Within r2SCAN with HSE06's shift, amorphous TiO₂–Al₂O₃–HfO₂ (57 mol% TiO₂, 26.6 mol% Al₂O₃, 16.5 mol% HfO₂) (remark: a learned potential made the glass) is found to have a calculated Tauc gap of 4.23 eV and an index of refraction at 633 nm of 2.067.
Within r2SCAN+rVV10, amorphous Ag₂₃As₄₂Se₃₅ (at.%) (remark: a learned potential made the glass) is found to have a mass per unit volume of 5.814 g/cm3, a Young's modulus of 32.5 GPa, an average number of nearest neighbors per atom of 3.79, an average nearest-neighbor bond length of 2.603 Å and a per-atom formation energy of 0.000839 eV/atom.
amorphous Si₀.₈₆Y₀.₁₄O₁.₇₆N₀.₁₁ was studied in r2SCAN+rVV10 (remark: a learned potential made the glass), where its mass per unit volume equals 2.717 g/cm3, its Young's modulus equals 77.0 GPa, its average coordination number of the cations equals 4.28, its average nearest-neighbor bond length equals 1.765 Å and its per-atom formation energy equals -2.93 eV/atom.
Within r2SCAN with HSE06's shift, amorphous ZrO₂–TiO₂–Ta₂O₅ (87 mol% ZrO₂, 9.3 mol% TiO₂, 3.6 mol% Ta₂O₅) (remark: a learned potential made the glass) is found to have a calculated Tauc gap of 4.61 eV and an index of refraction at 633 nm of 2.212.